| compound | symmetry | method | result |
|---|---|---|---|
| HgInAsSe | R3m, rhombohedral | HSE06 | calculated band-gap energy 0.20 eV |
| Co₂Ni₈Ge | C2/m, monoclinic | r2SCAN | volume 10.8 Å³/atom |